Computed values

1. CoSi<sub>2</sub> (375) surface, fluorite structure, unreconstructed, stoichiometric, vicinal to (111), terraces terminated by a complete Si-Co-Si trilayer, second most stable edge termination in PBEsol at mid-range chemical potentials, lowest-coordinated atom 5-fold Si: LDA on rescaled PBEsol geometries (remark: not checked against measurements) surface energy 2.2 J/m^2
2. a free-standing (111) film of 5 cation layers cut from monoclinic (P21/c) ZrO2, with 1 HF taken up on each face per 49 Å² cell: one-shot HSE06 on r²SCAN+rVV10 orbitals and geometries (remark: not checked against measurements) surface energy (mean of both faces, relative to the crystal and free HF at 0 K) 0.6 J/m^2, energy above the monoclinic bulk (space group P21/c), with HF referenced to the free molecule at 0 K 181.3 meV per cation, ΔE<sub>ads</sub> per HF vs. the bare slab (exothermic if negative) -2.019 eV
3. unsupported 8-cation-layer HfO<sub>2</sub> (100) slab cleaved from the tetragonal P42/nmc phase, indexing cell: 3.6 × 3.6 × 5.2 Å, surface substitution: O → 2 F, count on each face: 3 per 37 Å² cell: r²SCAN on r²SCAN+rVV10 geometries (remark: not checked against measurements; it may have no barrier to the lower form; only metastable) surface energy (mean of both faces, relative to the crystal and free HF and H2O at 0 K) -0.9 J/m^2, E<sub>rel</sub> w.r.t. bulk monoclinic P21/c, HF(g) and H<sub>2</sub>O(g) at 0 K -124.0 meV per cation, abs(E<sub>vac</sub>(top face) − E<sub>vac</sub>(bottom face)) 0.18 eV
4. slab model of the orthorhombic Pca21 Hf<sub>0.5</sub>Zr<sub>0.5</sub>O<sub>2</sub> (100) surface (free-standing, 6 cation layers), polarized along c, alternating planes of hafnium and zirconium, 1 oxygen per 26 Å² of each face exchanged for 2 chlorine apiece: r²SCAN on r²SCAN+rVV10 geometries (remark: not checked against measurements) surface energy (mean of both faces, relative to the crystal and free HCl and H2O at 0 K) 1.1 J/m^2, E<sub>rel</sub> w.r.t. bulk monoclinic P21/c, HCl(g) and H<sub>2</sub>O(g) at 0 K 349.4 meV per cation, E<sub>rel</sub> of the parent crystal (reference: bulk monoclinic P21/c) 54.6 meV per cation, ΔE<sub>rxn</sub> per O exchanged for 2 Cl (clean-slab reference, HCl consumed, H<sub>2</sub>O formed, negative if favored) -0.781 eV, vacuum level step across the film (positive-polarization side minus negative-polarization side) -0.31 eV
5. free-standing (112)-oriented anatase TiO<sub>2</sub> film (I41/amd, 6 cation layers thick), clean film held at +2% biaxial lattice strain: PBEsol on r²SCAN+rVV10 geometries (remark: not checked against measurements) surface energy (mean of both faces, relative to the equally strained crystal) 0.8 J/m^2, abs(E<sub>vac</sub>(top face) − E<sub>vac</sub>(bottom face)) 0.00 eV
6. 10-cation-layer free-standing (11-20) slab of hexagonal wurtzite AlN (P63mc), adsorbate density 4 H<sub>2</sub>O/27 Å² on each face: r²SCAN+rVV10 (remark: this method missed its lab check) surface energy (mean of both faces, relative to the crystal and free H2O at 0 K) -2.4 J/m^2, ΔE<sub>ads</sub> per H<sub>2</sub>O vs. the bare slab (exothermic if negative) -2.133 eV
7. orthorhombic Rh<sub>2</sub>Si (111) surface (Pnma), outer planes as cut: Si/Si/Rh/Rh at depths of 0.0/0.2/0.8/1.0 Å, axes: 5.5 × 3.9 × 7.4 Å: optB88-vdW//rev-vdW-DF2 (remark: not checked against measurements) surface energy (at mid-range chemical potentials) 2.2 J/m^2
8. free-standing rock-salt (Fm-3m) MgO(100) slab with 8 cation layers, 2×2 slab, coverage of 1 NH<sub>3</sub> per 35 Å² on each face: r²SCAN on r²SCAN+rVV10 geometries (remark: not checked against measurements) surface energy (mean of both faces, relative to the crystal and free NH3 at 0 K) 0.9 J/m^2, energy relative to the bulk rock salt (Fm-3m) phase and free NH3 at 0 K 119.0 meV per cation, ΔE<sub>ads</sub> per NH<sub>3</sub> vs. the bare slab (exothermic if negative) -0.496 eV
9. orthorhombic PtSi (011) surface (Pnma), outer planes as cut: Si2/Si2/Pt2/Pt2 at depths of 0.0/1.0/1.9/2.2 Å, axes: 5.7 × 3.6 × 6.0 Å: optB88-vdW//rev-vdW-DF2 (remark: not checked against measurements; the surface reconstructs far from this termination) surface energy (at mid-range chemical potentials) 1.7 J/m^2
10. orthorhombic Ni<sub>2</sub>Si (102) surface (Pnma), outer planes as cut: Ni/Ni/Si/Si at depths of 0.0/0.5/0.7/0.8 Å, axes: 5.0 × 3.7 × 7.0 Å: r²SCAN+rVV10//rev-vdW-DF2 (remark: not checked against measurements) surface energy (at mid-range chemical potentials) 2.3 J/m^2
11. orthorhombic ZrSi<sub>2</sub> (131) surface (Cmcm), outer planes as cut: Si/Zr/Si2/ZrSi at depths of 0.0/0.1/0.2/0.4 Å, axes: 3.7 × 14.8 × 3.7 Å: optB88-vdW//rev-vdW-DF2 (remark: not checked against measurements) surface energy 1.6 J/m^2
12. 6-cation-layer free-standing (0001) slab of hexagonal wurtzite GaN (P63mc), 2×2 surface unit cell, area 35 Å², 3 Cl⁻ added to the positively charged face and an equal number of H⁺ to the negatively charged face: r²SCAN on r²SCAN+rVV10 geometries (remark: not checked against measurements) surface energy (mean of both faces, relative to the crystal and free HCl at 0 K) -0.1 J/m^2, excess energy over bulk wurtzite (space group P63mc) and isolated HCl at 0 K -14.4 meV per cation, E<sub>ads</sub> per charge pair put on the faces of the bare film by taking up HCl (negative if favourable) -4.934 eV
13. orthorhombic ScSi (021) surface (Cmcm), outer planes as cut: Sc/Sc/Si/Si at depths of 0.0/0.2/1.3/1.8 Å, axes: 4.0 × 9.9 × 3.7 Å: RPBE//rev-vdW-DF2 (remark: not checked against measurements) surface energy (at mid-range chemical potentials) 1.7 J/m^2
14. cubic AlPd (100) surface (P2<sub>1</sub>3), outer planes as cut: AlPd/AlPd/Pd/Al at depths of 0.0/1.0/2.4/2.5 Å: RPBE//rev-vdW-DF2 (remark: not checked against measurements) surface energy 1.2 J/m^2
15. Mo3Si (Pm-3n), (210) surface, outer planes as cut: Mo4Si/Mo/Si/Mo at depths of 0.0/0.5/1.1/1.6 Å: r²SCAN+rVV10//rev-vdW-DF2 (remark: not checked against measurements) surface energy (at mid-range chemical potentials) 3.4 J/m^2